Relaxed structures from a DFT study of these cases:
- W on Ga's site with added H near the interface of amorphous SiO2 on amorphous InGaZnO4
- W on Ga's site near the interface of amorphous SiO2 on amorphous InGaZnO4

They can include metastable forms and reference structures, such as a clean host or a free molecule. Learned potentials proposed many of the starting structures, and made any amorphous part.

A periodic cell (Ga19HIn20O150Si35WZn20, charge -1, net moment 1 μB), relaxed in r2SCAN:
246
Lattice="11 0 0 0 11 0 0 0 26.3236" pbc="T T T"
O 4.732 10.337 0.028
O 7.621 10.007 0.13
Si 9.311 10.086 0.098
O 9.787 0.554 0.417
O 6.734 1.914 0.412
O 1.513 7.513 0.484
Zn 8.846 2.135 0.624
O 4.609 3.726 0.596
Zn 0.47 5.798 0.562
Ga 6.268 0.177 0.705
O 2.1 2.532 0.72
O 2.085 10.465 0.801
In 5.358 5.829 0.946
O 9.585 6.025 1.035
O 6.634 7.488 1.151
O 9.971 9.037 1.171
In 8.616 7.548 1.949
Ga 0.865 8.735 1.899
Zn 2.986 3.898 1.974
O 9.047 3.314 2.127
In 1.879 1.031 2.191
O 1.084 4.782 2.184
O 6.035 10.813 2.465
Zn 4.605 9.387 2.641
O 4.245 5.433 2.694
Ga 10.685 3.679 2.835
O 2.645 8.468 2.812
O 5.978 2.911 3.143
O 10.926 7.52 3.119
O 0.687 10.274 3.15
O 0.438 2.076 3.307
O 3.501 10.936 3.32
O 3.124 2.534 3.418
Zn 7.842 2.604 3.428
Zn 3.626 7.024 3.732
O 8.13 8.566 3.701
Ga 5.552 4.58 3.771
Zn 7.445 10.343 3.769
O 7.008 5.714 3.909
Zn 0.817 5.959 3.867
In 5.026 1.249 3.97
O 8.541 0.921 4.112
Ga 2.23 9.852 4.116
O 5.082 8.271 4.23
O 10.371 4.608 4.478
In 10.603 0.658 4.605
Zn 6.809 7.476 4.849
In 9.939 8.236 4.826
O 2.385 6.195 4.99
Ga 2.508 2.215 5.139
O 6.238 10.95 5.241
O 1.669 0.579 5.397
O 4.757 4.595 5.439
In 8.412 5.02 5.361
O 7.322 3.224 5.54
O 2.577 9.066 5.703
O 10.079 10.012 5.789
O 4.193 1.856 5.887
Zn 5.055 9.422 5.866
O 8.606 7.015 5.955
In 7.911 1.227 6.228
O 1.841 3.58 6.242
O 0.198 7.168 6.203
O 10.064 1.919 6.264
Zn 10.852 3.708 6.266
Ga 3.142 4.964 6.269
Ga 1.953 7.549 6.527
Ga 5.682 3.553 6.704
O 6.178 8.027 6.863
O 9.456 4.809 7.307
In 2.026 10.541 7.251
O 3.19 6.436 7.43
O 6.183 1.872 7.486
Ga 9.963 6.702 7.531
O 4.259 10.185 7.491
Ga 4.554 1.017 7.625
O 6.563 4.99 7.626
Zn 9.904 9.978 7.703
O 7.89 10.705 7.839
O 4.006 3.94 7.891
Ga 7.43 8.835 7.938
Zn 5.308 6.589 7.951
O 1.723 8.637 8.235
O 2.811 1.274 8.308
Zn 10.435 1.736 8.26
O 0.326 0.027 8.419
O 9.174 8.241 8.373
O 8.572 2.246 8.492
Ga 2.45 3.064 8.505
Ga 7.952 4.047 8.516
O 0.618 3.279 8.777
O 0.33 6.207 8.828
Ga 7.064 1.139 9.156
In 2.296 6.923 9.43
O 4.436 7.546 9.518
O 5.204 0.654 9.582
In 4.758 9.585 9.574
O 6.608 3.201 9.74
Ga 10.769 4.677 9.662
O 6.8 8.913 9.684
Zn 4.916 4.143 9.884
O 8.915 4.846 9.932
Zn 1.041 9.612 9.924
O 3.23 3.078 10.294
O 3.404 5.599 10.735
In 8.537 9.344 10.742
O 2.961 10.084 10.736
O 6.25 5.787 10.833
O 10.429 10.215 10.821
O 7.791 0.559 10.872
In 3.257 1.109 10.868
O 1.442 7.989 11.13
In 7.787 2.689 11.349
Ga 7.998 5.756 11.312
Ga 4.781 6.736 11.271
O 9.837 2.438 11.364
O 0.465 4.902 11.382
Zn 2.306 4.199 11.58
Ga 10.692 0.846 11.658
O 9.045 7.227 11.684
O 1.376 1.546 11.88
O 4.748 8.429 12.199
In 0.226 6.838 12.355
O 5.996 2.554 12.469
Zn 10.285 3.871 12.63
O 8.118 4.394 12.61
O 7.737 9.417 12.747
In 2.61 8.949 12.755
Zn 8.042 0.354 13.008
O 3.723 1.242 12.993
O 10.023 0.133 13.318
O 4.501 5.888 13.284
O 6.011 0.104 13.454
Si 5.214 1.568 13.512
O 2.477 4.136 13.52
O 2.091 6.828 13.525
W 5.877 9.185 13.527
Zn 8.725 7.924 13.551
O 10.564 8.458 13.648
O 10.243 5.577 13.757
In 1.894 1.926 13.912
H 5.253 5.797 13.93
O 1.429 10.336 13.863
Si 3.014 5.591 14.024
Si 10.875 9.979 14.116
O 8.269 1.962 14.174
O 10.893 2.732 14.154
In 6.887 3.625 14.262
O 4.05 9.244 14.539
O 6.914 7.919 14.596
O 5.367 2.339 14.898
Si 9.577 2.441 15.024
O 6.35 5.423 15.055
Si 9.813 5.378 15.277
O 9.021 3.947 15.506
O 3.331 5.636 15.616
O 10.305 10.021 15.648
O 8.726 6.529 15.683
Si 7.101 6.684 15.672
O 2.23 1.988 15.89
Si 4.093 9.706 16.108
O 0.114 5.436 16.195
O 9.853 1.522 16.311
O 5.426 10.623 16.259
O 2.789 10.498 16.61
O 7.94 10.759 16.643
Si 9.541 10.971 16.695
Si 2.52 1.033 17.12
O 4.536 3.787 17.075
Si 3.559 5.058 17.106
O 6.594 7.099 17.125
O 4.316 8.441 17.077
Si 6.523 0.196 17.292
O 6.377 1.802 17.459
Si 0.602 5.352 17.717
O 2.101 4.745 17.756
Si 5.223 7.43 17.935
O 3.826 1.459 18.003
Si 5.016 2.542 17.973
O 4.318 6.111 18.086
O 1.3 1.052 18.18
O 10.076 10.662 18.181
O 0.59 6.879 18.273
O 10.561 4.439 18.548
O 6.357 10.539 18.761
Si 0.01 0.671 19.042
O 5.741 8.053 19.34
O 10.076 1.959 19.35
O 5.368 3.086 19.46
O 2.577 8.039 19.62
Si 1.126 7.321 19.724
Si 10.328 3.472 19.826
Si 5.817 9.581 19.932
O 3.12 4.021 20.439
O 4.285 9.898 20.366
O 0.458 10.982 20.418
O 0.132 8.363 20.461
O 1.273 5.975 20.591
O 0.66 3.445 20.728
Si 4.693 3.828 20.71
O 9.074 4.011 20.705
O 5.302 5.316 20.916
Si 3.302 8.738 20.903
Si 1.762 4.536 21.12
Si 0.607 9.667 21.324
O 6.697 9.76 21.259
O 4.042 7.579 21.755
O 2.146 9.437 21.781
O 4.898 2.965 22.054
Si 5.034 6.36 22.124
Si 8.777 3.932 22.298
O 6.478 6.957 22.463
O 7.475 3.027 22.565
O 1.927 4.697 22.703
O 10.764 9.847 22.658
O 8.892 8.038 22.838
Si 6.713 10.342 22.796
O 6.029 0.806 22.87
Si 6.053 2.401 23.034
O 10.116 3.385 23.01
O 8.537 5.407 22.954
O 8.29 10.596 23.115
Si 7.87 6.863 23.243
O 4.382 5.523 23.37
Si 9.407 9.476 23.413
O 6.041 9.335 23.831
Si 2.907 5.07 23.922
O 5.709 2.843 24.547
Si 10.543 3.432 24.582
O 2.337 6.393 24.675
O 0.722 2.349 24.79
O 2.939 3.723 24.822
O 7.623 6.907 24.847
O 9.717 9.433 24.984
O 2.969 0.95 25.109
O 2.801 9.12 25.055
O 10.893 4.924 25.155
O 9.117 3.16 25.34
Si 2.215 2.382 25.436
In 8.691 5.245 25.726
Si 2.722 7.609 25.689
In 6.178 8.448 25.652
Si 3.132 10.504 25.887
Si 5.912 3.211 26.116
O 4.268 7.301 26.171
O 6.82 4.567 26.282

A periodic cell (Ga19HIn20O150Si35WZn20, charge -1, net moment 1 μB), relaxed in r2SCAN:
246
Lattice="11 0 0 0 11 0 0 0 26.3236" pbc="T T T"
O 4.76 10.346 0.032
O 7.634 10.017 0.129
Si 9.326 10.099 0.09
O 9.786 0.581 0.356
O 6.744 1.933 0.405
O 1.556 7.522 0.483
Zn 8.87 2.166 0.63
O 4.633 3.772 0.582
Zn 0.489 5.822 0.552
Ga 6.295 0.197 0.715
O 2.144 2.531 0.723
O 2.11 10.463 0.808
In 5.404 5.85 0.943
O 9.601 6.078 0.997
O 6.666 7.511 1.152
O 10.001 9.083 1.183
Ga 0.924 8.772 1.895
Zn 3.023 3.923 1.975
In 8.657 7.58 1.96
O 9.084 3.335 2.132
In 1.944 1.047 2.209
O 1.124 4.807 2.159
O 6.096 10.829 2.476
O 4.316 5.457 2.688
Zn 4.675 9.412 2.678
Ga 10.735 3.693 2.821
O 2.723 8.498 2.803
O 6.03 2.927 3.136
O 10.969 7.559 3.107
O 0.755 10.295 3.165
O 0.468 2.082 3.266
O 3.563 10.968 3.327
O 3.165 2.58 3.434
Zn 7.902 2.625 3.463
Zn 3.689 7.048 3.729
O 8.176 8.602 3.697
Ga 5.627 4.602 3.765
Zn 7.5 10.379 3.812
O 7.089 5.73 3.874
Zn 0.862 6 3.859
In 5.098 1.268 3.995
Ga 2.298 9.867 4.125
O 8.607 0.943 4.166
O 5.152 8.277 4.248
O 10.441 4.636 4.454
In 10.684 0.691 4.623
In 9.982 8.288 4.83
Zn 6.865 7.474 4.873
O 2.451 6.215 4.953
Ga 2.6 2.27 5.171
O 6.283 10.96 5.267
O 1.762 0.634 5.407
O 4.861 4.678 5.447
In 8.487 5.043 5.366
O 7.404 3.251 5.501
O 2.603 9.08 5.712
O 10.211 10.042 5.826
O 4.292 1.931 5.894
O 8.623 7.043 5.916
Zn 5.125 9.406 5.894
O 0.212 7.128 6.143
O 10.206 2 6.238
Zn 10.963 3.797 6.244
In 8.019 1.29 6.288
O 1.968 3.635 6.321
Ga 3.247 5.074 6.267
Ga 1.931 7.582 6.534
Ga 5.782 3.604 6.695
O 6.217 8.014 6.949
O 9.566 4.842 7.297
In 2.085 10.598 7.262
O 4.28 10.251 7.446
O 6.276 1.943 7.499
O 3.027 6.431 7.485
Ga 10.006 6.737 7.527
Ga 4.652 1.074 7.628
O 6.742 4.95 7.661
Zn 9.973 10.047 7.759
O 7.969 10.743 7.844
O 4.172 4.011 7.909
Ga 7.523 8.89 7.908
Zn 10.589 1.848 8.229
O 1.65 8.71 8.199
O 2.889 1.399 8.297
Zn 5.658 6.574 8.306
O 9.241 8.279 8.291
O 0.408 0.124 8.438
O 8.697 2.212 8.408
Ga 2.528 3.215 8.417
Ga 8.098 3.988 8.565
O 0.71 3.398 8.832
O 0.32 6.339 8.881
Ga 7.166 1.179 9.242
In 2.275 7.076 9.447
O 5.276 0.671 9.525
O 4.407 7.583 9.548
In 4.811 9.602 9.471
O 6.823 8.922 9.622
Ga 10.812 4.798 9.695
O 6.845 3.072 9.838
Zn 5.131 3.932 9.79
O 8.955 4.934 9.934
Zn 0.918 9.655 9.902
O 3.326 3.211 10.261
O 6.092 5.678 10.396
O 2.939 10.207 10.424
In 3.155 1.214 10.688
O 10.242 10.229 10.685
O 3.102 5.836 10.899
O 7.775 0.52 10.973
In 8.344 9.363 10.956
Ga 7.81 5.77 11.183
O 1.473 8.201 11.229
Ga 4.72 6.561 11.299
O 9.764 2.524 11.374
O 0.527 4.983 11.405
Ga 10.498 0.841 11.568
Zn 2.361 4.208 11.594
O 8.714 7.298 11.632
In 7.731 2.605 11.703
O 1.24 1.476 11.752
O 5.622 7.989 12.081
O 5.713 2.425 12.278
In 0.576 6.865 12.533
In 2.881 9.429 12.501
Zn 10.503 3.844 12.6
O 7.642 4.57 12.588
O 3.543 1.091 12.86
O 4.586 5.49 13.142
O 7.558 9.316 13.099
O 9.899 0.036 13.224
Zn 7.882 0.205 13.422
Si 5.028 1.468 13.412
O 2.404 4.025 13.539
Zn 8.709 7.757 13.531
O 5.79 10.993 13.512
O 10.235 5.579 13.638
O 10.551 8.419 13.613
W 5.6 9.009 13.604
O 2.302 6.768 13.733
O 1.363 10.4 13.817
In 1.752 1.734 13.863
In 6.024 4.068 13.9
O 8.132 2.047 13.961
Si 3.164 5.414 13.996
Si 10.824 9.96 14.05
O 10.8 2.644 14.124
O 5.111 2.368 14.725
H 3.187 7.992 14.796
Si 9.382 2.507 14.91
O 6.246 7.794 14.89
O 3.829 8.713 15.023
Si 9.704 5.437 15.149
O 8.553 6.66 15.294
O 9.012 4.012 15.436
O 6.386 5.161 15.564
O 3.534 5.49 15.585
O 10.257 10.055 15.589
O 2.224 1.658 15.829
Si 6.938 6.607 15.774
O 9.569 1.535 16.189
O 10.92 5.65 16.174
O 5.252 10.402 16.262
Si 3.963 9.448 16.503
O 7.797 10.65 16.457
Si 9.39 10.978 16.586
O 2.637 10.24 16.898
O 4.326 3.554 17.128
Si 3.589 4.967 17.104
Si 6.419 -0.001 17.241
Si 2.4 0.855 17.175
O 6.75 7.078 17.311
O 6.201 1.584 17.456
O 2.046 4.885 17.631
Si 0.521 5.429 17.648
O 4.365 8.345 17.566
Si 4.881 2.356 18.023
O 1.119 1.033 18.141
O 3.688 1.27 18.099
O 4.473 5.9 18.117
O 9.854 10.716 18.108
Si 5.378 7.235 18.165
O 0.493 6.914 18.304
O 10.565 4.426 18.489
O 6.394 10.266 18.683
Si 10.824 0.664 19.002
O 9.954 1.987 19.34
O 5.301 2.957 19.475
O 5.881 7.834 19.593
O 2.532 7.958 19.647
Si 10.301 3.492 19.787
Si 1.065 7.28 19.757
Si 5.881 9.437 19.971
O 4.333 9.774 20.323
O 3.089 3.988 20.421
O 0.269 10.935 20.361
O 0.097 8.321 20.521
O 1.2 5.915 20.59
O 0.635 3.394 20.692
Si 4.66 3.776 20.702
O 9.091 4.089 20.697
O 5.272 5.27 20.898
Si 3.278 8.698 20.888
Si 1.726 4.488 21.112
Si 0.567 9.67 21.305
O 6.737 9.807 21.271
O 2.138 9.515 21.688
O 3.977 7.537 21.784
O 4.878 2.946 22.066
Si 5.011 6.329 22.102
Si 8.784 3.965 22.286
O 6.453 6.939 22.438
O 7.473 3.058 22.523
O 1.921 4.666 22.694
O 10.788 9.836 22.683
O 8.863 8.057 22.828
Si 6.744 10.369 22.814
O 6.057 0.828 22.91
Si 6.066 2.426 23.033
O 10.117 3.405 23.003
O 8.535 5.426 22.977
O 8.32 10.621 23.138
Si 7.841 6.881 23.231
O 4.384 5.488 23.356
Si 9.417 9.475 23.421
O 6.071 9.338 23.827
Si 2.907 5.052 23.909
O 5.746 2.897 24.542
Si 10.549 3.447 24.576
O 2.36 6.385 24.669
O 0.723 2.36 24.802
O 2.947 3.712 24.816
O 7.592 6.923 24.835
O 9.718 9.4 24.992
O 2.974 0.943 25.108
O 10.906 4.941 25.143
O 2.837 9.119 25.052
O 9.121 3.189 25.335
Si 2.223 2.378 25.439
In 8.71 5.28 25.695
Si 2.756 7.604 25.679
In 6.195 8.475 25.658
Si 3.154 10.502 25.891
Si 5.939 3.24 26.117
O 4.308 7.297 26.148
O 6.86 4.586 26.308

A periodic cell (Ga19HIn20O150Si35WZn20), relaxed in r2SCAN:
246
Lattice="11 0 0 0 11 0 0 0 26.3236" pbc="T T T"
Si 9.25 10.141 0.103
O 7.555 10.035 0.178
O 4.57 10.368 0.322
O 6.671 1.947 0.409
O 9.701 0.606 0.457
O 1.513 7.537 0.522
O 4.572 3.789 0.601
Zn 0.458 5.846 0.591
Zn 8.772 2.193 0.689
Ga 6.217 0.221 0.754
O 2.029 2.612 0.77
O 1.879 10.513 0.839
In 5.355 5.85 0.928
O 9.578 6.047 1.116
O 6.727 7.433 1.139
O 9.942 9.086 1.154
Ga 0.804 8.876 1.884
Zn 2.931 3.997 1.994
In 8.675 7.596 2.061
In 1.732 1.141 2.24
O 8.999 3.333 2.208
O 1.029 4.867 2.254
Zn 4.449 9.592 2.48
O 6.025 10.955 2.533
O 4.235 5.546 2.673
O 2.514 8.604 2.804
Ga 10.606 3.796 2.925
O 5.978 3.037 3.152
O 10.805 7.657 3.171
O 0.577 10.412 3.216
O 3.397 0.078 3.296
O 3.102 2.658 3.421
O 0.409 2.23 3.483
Zn 7.837 2.703 3.592
Zn 3.527 7.149 3.642
Ga 5.538 4.698 3.764
O 8.105 8.684 3.778
In 4.971 1.378 3.944
Zn 0.699 6.085 3.912
Zn 7.371 10.469 3.884
O 6.981 5.878 3.953
O 4.955 8.454 4.051
Ga 2.148 9.978 4.131
O 8.514 0.984 4.31
O 10.234 4.765 4.535
Zn 6.616 7.658 4.694
In 10.567 0.768 4.774
O 2.336 6.312 4.939
In 9.916 8.407 4.938
Ga 2.477 2.337 5.128
O 6.118 0.096 5.299
O 1.67 0.706 5.442
O 4.721 4.751 5.416
O 7.325 3.366 5.516
In 8.266 5.288 5.535
O 2.549 9.171 5.692
Zn 4.921 9.536 5.759
O 4.185 2.027 5.878
O 10.415 10.054 6.011
O 1.805 3.692 6.24
Ga 3.08 5.085 6.2
O 0.182 7.202 6.217
Zn 10.785 3.806 6.277
O 8.543 7.377 6.261
In 7.843 1.434 6.41
O 9.992 2.025 6.432
Ga 1.93 7.662 6.524
Ga 5.618 3.642 6.642
O 6.049 8.11 6.706
O 9.456 4.976 7.294
In 1.939 10.644 7.278
O 6.621 5.14 7.434
O 3.201 6.543 7.369
O 4.193 10.277 7.411
Ga 4.627 1.084 7.577
O 6.135 2.12 7.579
Ga 7.598 8.625 7.62
Ga 10.095 6.77 7.666
O 7.996 10.649 7.695
Zn 5.275 6.626 7.77
O 3.97 4.072 7.876
Zn 9.967 10.036 7.919
O 1.76 8.684 8.24
O 2.88 1.334 8.294
Zn 10.32 1.85 8.444
Ga 2.434 3.112 8.417
Ga 7.941 4.278 8.528
O 0.342 0.185 8.579
O 9.246 8.221 8.605
O 8.467 2.466 8.712
O 0.625 3.334 8.702
O 0.515 6.204 8.824
Ga 7.087 0.046 9.347
In 2.438 6.904 9.436
O 6.859 9.13 9.427
In 4.591 9.499 9.379
O 5.285 0.515 9.52
O 4.577 7.465 9.477
Ga 10.885 4.705 9.675
Zn 4.81 4.137 9.773
O 9.079 5.047 9.848
O 6.678 4.156 10.029
Zn 1.028 9.48 9.972
O 3.205 3.05 10.238
O 2.913 10.035 10.561
In 3.125 1.052 10.722
O 3.616 5.56 10.741
O 10.318 9.954 10.721
In 8.557 8.716 10.768
O 7.898 0.382 10.941
In 7.786 2.526 10.883
O 1.539 7.87 11.141
O 9.86 2.257 11.189
Ga 8.033 5.56 11.318
Ga 4.938 6.755 11.33
O 6.727 6.783 11.341
O 0.603 4.759 11.367
Ga 10.622 0.618 11.513
Zn 2.464 4.17 11.622
O 1.316 1.3 11.806
O 9.288 6.975 11.794
O 6.092 2.333 12.206
O 4.653 8.435 12.235
In 0.362 6.666 12.388
Zn 10.333 3.634 12.506
O 8.22 4.12 12.458
O 3.733 1.142 12.8
In 2.614 8.854 12.834
O 7.798 9.178 12.819
Zn 8.103 0.185 12.947
O 10.057 10.952 13.222
Si 5.241 1.45 13.271
O 4.589 5.782 13.253
O 6.003 10.936 13.285
O 2.583 4.016 13.528
O 2.179 6.702 13.531
W 5.9 9.086 13.548
Zn 8.873 7.745 13.612
O 10.411 5.319 13.7
O 10.723 8.334 13.679
In 1.89 1.646 13.847
H 5.346 5.622 13.88
O 1.456 10.314 13.939
Si 3.114 5.473 14.022
O 10.928 2.541 14.075
In 6.981 3.418 14.054
Si 10.902 9.881 14.12
O 8.318 1.754 14.172
O 4.133 9.244 14.51
O 6.592 7.716 14.619
O 5.403 2.215 14.657
Si 9.623 2.301 14.981
O 6.406 5.158 14.973
Si 9.844 5.242 15.171
O 8.698 6.46 15.303
O 9.06 3.822 15.424
O 3.419 5.602 15.607
Si 7.058 6.469 15.575
O 10.249 9.931 15.615
O 2.312 1.789 15.808
Si 4.214 9.65 16.11
O 0.012 5.45 16.224
O 9.931 1.439 16.301
O 5.459 10.661 16.276
O 2.875 10.341 16.669
O 7.964 10.746 16.693
Si 9.567 10.904 16.702
O 4.552 8.333 16.964
Si 2.578 0.903 17.096
O 4.489 3.722 17.059
Si 3.57 5.036 17.11
O 6.71 6.803 17.101
Si 6.551 0.207 17.324
O 6.39 1.815 17.467
O 2.082 4.794 17.72
Si 0.558 5.34 17.725
Si 5.368 7.309 17.897
O 3.852 1.387 17.996
Si 5.004 2.51 17.978
O 1.342 0.965 18.137
O 4.365 6.065 18.094
O 10.133 10.577 18.172
O 0.481 6.854 18.305
O 10.583 4.366 18.559
O 6.375 10.547 18.793
Si 0.063 0.603 19.02
O 10.131 1.89 19.328
O 5.882 8.006 19.27
O 5.317 3.079 19.463
O 2.504 7.953 19.61
Si 10.356 3.396 19.834
Si 1.033 7.287 19.75
Si 5.823 9.525 19.903
O 4.258 9.781 20.242
O 0.513 10.951 20.414
O 3.115 4.128 20.463
O 0.08 8.356 20.501
O 1.146 5.945 20.63
Si 4.678 3.84 20.718
O 9.079 3.903 20.7
O 0.677 3.392 20.763
Si 3.273 8.664 20.853
O 5.377 5.286 20.955
Si 1.724 4.54 21.153
Si 0.614 9.649 21.342
O 6.6 9.711 21.298
O 4.038 7.524 21.707
O 2.155 9.379 21.773
O 4.847 2.954 22.053
Si 5.043 6.34 22.137
Si 8.756 3.92 22.286
O 6.447 6.998 22.532
O 7.433 3.053 22.594
O 1.895 4.717 22.738
O 10.776 9.87 22.682
O 8.535 5.433 22.844
O 8.887 8.067 22.831
Si 6.677 10.352 22.805
O 5.997 0.816 22.873
Si 6.009 2.412 23.035
O 8.267 10.616 23.049
O 10.074 3.398 23.056
Si 7.89 6.865 23.214
O 4.369 5.514 23.382
Si 9.389 9.514 23.392
Si 2.892 5.085 23.942
O 6.032 9.408 23.928
O 5.643 2.854 24.547
Si 10.502 3.466 24.623
O 2.361 6.415 24.717
O 0.677 2.378 24.839
O 7.681 6.896 24.831
O 2.903 3.745 24.856
O 9.631 9.505 24.98
O 2.776 9.163 25.136
O 2.928 0.981 25.219
O 10.857 4.963 25.194
O 9.084 3.207 25.402
Si 2.166 2.426 25.487
Si 2.725 7.635 25.733
In 6.282 8.407 25.659
In 8.68 5.28 25.806
Si 3.021 10.536 25.999
Si 5.859 3.242 26.105
O 4.291 7.357 26.203
O 6.783 4.592 26.259

A periodic cell (Ga19HIn20O150Si35WZn20), relaxed in r2SCAN:
246
Lattice="11 0 0 0 11 0 0 0 26.3236" pbc="T T T"
O 4.773 10.352 0.014
O 7.638 10.027 0.146
Si 9.329 10.114 0.093
O 9.795 0.59 0.382
O 6.748 1.945 0.429
Zn 0.486 5.836 0.542
O 1.556 7.538 0.488
Zn 8.873 2.178 0.613
O 4.642 3.79 0.581
Ga 6.293 0.206 0.716
O 2.154 2.553 0.712
O 2.127 10.481 0.801
In 5.405 5.857 0.937
O 9.594 6.083 0.987
O 6.666 7.515 1.141
O 10.003 9.086 1.177
In 8.652 7.593 1.936
Ga 0.912 8.775 1.891
Zn 3.017 3.934 1.966
O 9.072 3.343 2.126
In 1.923 1.062 2.187
O 1.11 4.816 2.159
O 6.063 10.835 2.475
O 4.303 5.474 2.686
Zn 4.636 9.43 2.679
Ga 10.719 3.704 2.816
O 2.706 8.509 2.812
O 6.006 2.934 3.146
O 10.96 7.559 3.105
O 0.732 10.307 3.141
O 0.461 2.096 3.269
O 3.53 10.986 3.329
O 3.148 2.595 3.432
Zn 7.874 2.623 3.428
Zn 3.667 7.056 3.736
O 8.159 8.601 3.68
Ga 5.594 4.606 3.775
Zn 7.469 10.375 3.802
O 7.058 5.73 3.875
Zn 0.848 5.996 3.852
In 5.06 1.282 3.995
O 8.567 0.952 4.147
Ga 2.262 9.89 4.122
O 5.13 8.29 4.247
O 10.415 4.64 4.454
In 10.644 0.696 4.595
In 9.962 8.267 4.818
Zn 6.843 7.483 4.854
O 2.423 6.22 4.969
Ga 2.548 2.272 5.155
In 8.463 5.04 5.347
O 6.253 10.976 5.257
O 1.716 0.632 5.398
O 7.353 3.266 5.536
O 4.827 4.673 5.456
O 2.563 9.091 5.705
O 10.172 10.037 5.781
O 4.233 1.924 5.898
O 8.595 7.041 5.912
Zn 5.104 9.426 5.895
O 10.16 1.981 6.232
O 0.196 7.136 6.164
In 7.967 1.291 6.27
O 1.91 3.634 6.305
Zn 10.908 3.78 6.251
Ga 3.206 5.046 6.273
Ga 1.933 7.574 6.516
Ga 5.738 3.6 6.713
O 6.167 8.018 6.944
O 9.502 4.842 7.301
In 2.028 10.59 7.25
O 6.209 1.922 7.509
O 3.137 6.478 7.458
Ga 9.971 6.73 7.526
O 4.238 10.234 7.46
Ga 4.579 1.063 7.623
O 6.618 4.951 7.746
Zn 9.875 10.043 7.688
O 7.894 10.706 7.816
O 4.088 4.009 7.91
Ga 7.46 8.843 7.964
Zn 5.396 6.58 8.142
Zn 10.52 1.819 8.234
O 1.648 8.688 8.204
O 2.822 1.371 8.315
O 9.203 8.267 8.314
O 0.322 0.075 8.419
O 8.628 2.215 8.374
Ga 2.478 3.185 8.449
Ga 8.033 3.993 8.58
O 0.655 3.361 8.835
O 0.317 6.294 8.856
Ga 7.104 1.173 9.19
In 2.255 7.041 9.434
O 5.189 0.671 9.544
In 4.777 9.587 9.496
O 4.379 7.559 9.595
Ga 10.771 4.773 9.686
O 6.781 8.893 9.692
Zn 5.115 4.009 9.819
Zn 0.832 9.62 9.829
O 6.803 3.072 9.866
O 8.919 4.919 9.945
O 3.314 3.208 10.276
O 2.912 10.184 10.49
O 6.005 5.688 10.632
In 3.233 1.2 10.707
O 7.727 0.456 10.847
O 10.284 10.207 10.815
O 3.013 5.864 10.981
In 8.365 9.375 10.955
Ga 7.766 5.688 11.235
O 1.378 8.156 11.189
O 9.737 2.427 11.389
O 0.469 4.912 11.413
Ga 4.619 6.651 11.397
Zn 2.315 4.175 11.599
O 8.612 7.271 11.645
Ga 10.562 0.816 11.68
In 7.698 2.43 11.697
O 1.302 1.468 11.822
O 5.673 2.323 12.274
O 4.549 8.408 12.335
In 2.606 9.414 12.438
In 0.645 6.761 12.529
Zn 10.319 3.842 12.573
O 7.718 4.413 12.608
O 3.567 0.86 12.914
O 4.63 5.487 13.178
O 7.783 9.265 13.284
O 9.959 0.008 13.35
Si 5.051 1.327 13.409
O 5.857 10.859 13.401
Zn 8.877 7.56 13.521
O 2.464 4.011 13.554
O 10.646 8.355 13.642
W 5.927 8.94 13.61
O 10.215 5.577 13.653
O 2.342 6.761 13.732
Zn 8.014 0.109 13.924
In 1.817 1.817 13.89
In 6.025 3.961 13.878
O 1.407 10.335 13.899
Si 3.205 5.412 14.019
O 8.162 1.997 14.083
O 10.819 2.663 14.08
Si 10.867 9.884 14.131
O 6.351 7.464 14.602
H 3.365 8.127 14.628
O 5.141 2.222 14.722
O 3.936 8.929 14.764
Si 9.465 2.484 14.957
Si 9.788 5.39 15.199
O 8.62 6.581 15.368
O 9.117 3.97 15.529
O 6.473 4.977 15.578
O 3.561 5.503 15.604
Si 7.002 6.435 15.738
O 10.294 9.952 15.67
O 2.19 1.767 15.869
O 9.757 1.488 16.199
O 0.043 5.645 16.152
Si 4.045 9.556 16.334
O 5.306 10.551 16.28
O 7.865 10.744 16.41
Si 9.485 10.958 16.64
O 2.703 10.308 16.748
O 4.382 3.587 17.128
Si 3.609 4.979 17.123
Si 6.488 0.094 17.244
Si 2.443 0.889 17.161
O 6.713 7.088 17.175
O 4.376 8.338 17.299
O 6.286 1.672 17.483
O 2.081 4.863 17.671
Si 0.575 5.452 17.661
Si 4.929 2.394 18.035
Si 5.355 7.291 18.048
O 3.742 1.296 18.07
O 4.47 5.951 18.112
O 1.184 0.955 18.17
O 9.878 10.716 18.174
O 0.559 6.952 18.275
O 10.568 4.492 18.489
O 6.496 10.328 18.663
Si 10.87 0.684 19.04
O 10.016 2.032 19.3
O 5.323 2.979 19.495
O 5.871 7.91 19.455
O 2.594 8.028 19.595
Si 1.133 7.338 19.724
Si 10.317 3.538 19.777
Si 5.924 9.487 19.922
O 4.379 9.845 20.262
O 0.271 0.002 20.434
O 3.11 3.999 20.434
O 0.161 8.377 20.484
O 1.281 5.977 20.565
O 0.647 3.464 20.683
Si 4.681 3.8 20.72
O 9.094 4.102 20.691
Si 3.334 8.762 20.844
O 5.287 5.297 20.893
Si 1.754 4.539 21.105
O 6.764 9.792 21.247
Si 0.615 9.703 21.317
O 4.037 7.601 21.737
O 2.197 9.568 21.659
O 4.898 2.973 22.084
Si 5.032 6.369 22.085
Si 8.799 3.976 22.282
O 6.484 6.961 22.414
O 7.494 3.067 22.527
O 1.926 4.713 22.69
O 10.853 9.801 22.712
O 8.899 8.057 22.829
Si 6.787 10.374 22.785
O 6.093 0.831 22.879
Si 6.089 2.429 23.032
O 10.136 3.42 22.994
O 8.547 5.431 22.99
O 8.369 10.626 23.084
Si 7.86 6.895 23.225
O 4.387 5.546 23.344
Si 9.453 9.479 23.412
O 6.125 9.353 23.816
Si 2.92 5.082 23.903
O 5.769 2.881 24.549
Si 10.562 3.46 24.567
O 2.366 6.397 24.686
O 0.74 2.378 24.794
O 2.968 3.732 24.798
O 7.594 6.937 24.828
O 2.842 9.132 25.05
O 9.713 9.425 24.992
O 2.992 0.962 25.102
O 10.909 4.954 25.142
O 9.132 3.196 25.323
Si 2.241 2.4 25.424
In 6.203 8.489 25.647
In 8.713 5.289 25.673
Si 2.76 7.622 25.686
Si 3.165 10.518 25.879
Si 5.95 3.248 26.119
O 4.311 7.319 26.161
O 6.869 4.596 26.308
